| Formula | Symmetry | Theory | Remark | Total magnetic moment per atom [Bohr magnetons per atom] |
|---|---|---|---|---|
| LaAuO2 | P63/mmc | r²SCAN | - | 0.00 |
| MgCd2Se3 | Cmc21 | r2SCAN+rVV10 | - | 0.00 |
| Th3Sn2N2 | C2/m | r²SCAN | - | 0.00 |
| SrLa7Ti8Sb8O48 | C2 | r2SCANh | the magnetic order is undecided | 0.01 |
| Sr3Bi2Se6 | Cmcm | r²SCAN | - | 0.00 |
| K2CuNbSe4 | Fddd | r²SCAN | - | 0.00 |
| Pt3SiC32S16F48 | P-1 | r2SCAN+D4 | - | 0.00 |
| Y4TiSi2O9F6 | Cmcm | r2SCAN+rVV10 | - | 0.00 |